H-terminated Ge(110) (one H per surface Ge atom), etch step (*Ge)(*GeH)2GeH + NF2(g) → (*Ge)(*GeH)2Ge• + NHF2(g) (NF2• taking H), 1.36 nm² cell; transition-state theory on r2SCAN+rVV10 (remark: this method missed its lab check on barriers; semilocal DFT tends to lower or remove radicals' barriers); common logarithm of the rate in s⁻¹ per empty site for crossing the barrier from the gas at 1 Torr and 25 °C: 0.8; common logarithm of the rate in s⁻¹ per empty site for crossing the barrier from the gas at 1 Torr and 250 °C: 1.6; common logarithm of the rate in s⁻¹ per empty site for crossing the barrier from the gas at 1 Torr and 600 °C: 2.2; log10 of the rate constant in s⁻¹ for passage from the adsorbed state through the TS at 25 °C: 9.0
hydrogen-passivated silicon (110) surface outside the reaction site, reaction GeH4(g) → GeH3* + H* (dissociative adsorption) at two top atoms that face each other across a trough (bare Si and bare Si), 1.25 nm² cell; transition-state theory on r2SCAN+rVV10 (remark: this method missed its lab check on barriers; a barrierless path may exist; the saddle may be that of another motion); lg(r/s⁻¹) per free surface site, gas → TS, 1 Torr, 400 °C: 2.7; lg(r/s⁻¹) per free surface site, gas → TS, 1 Torr, 600 °C: 2.8; lg(r/s⁻¹) per free surface site, gas → TS, 1 Torr, 800 °C: 2.8; lg(r/s⁻¹) per free surface site, gas → TS, 1 Torr, 1000 °C: 2.9
α-cristobalite SiO2(101) with 4.9 single silanols per nm², reaction O-AlCl2* + H2 → O-AlHCl* + HCl (co-reactant's ligand exchange; following O-H* + AlCl3 → O-AlCl2* + HCl; the grafted Al is bonded to one O and one OH of the surface), 1.63 nm² cell; transition-state theory on RPBE//r2SCAN+rVV10 (remark: r2SCAN+rVV10 missed its lab check on barriers); log_10 r for barrier crossing from the gas phase (r in s⁻¹ per unoccupied site, p = 1 Torr, T = 100 °C): -24.0; log_10 r for barrier crossing from the gas phase (r in s⁻¹ per unoccupied site, p = 1 Torr, T = 200 °C): -18.2; log_10 r for barrier crossing from the gas phase (r in s⁻¹ per unoccupied site, p = 1 Torr, T = 300 °C): -14.4; log_10 r for barrier crossing from the gas phase (r in s⁻¹ per unoccupied site, p = 1 Torr, T = 400 °C): -11.8